Calculated properties

* CGaTi6 in R-3: MACE-MPA-0 (machine-learned potential) formation energy -0.36 eV per atom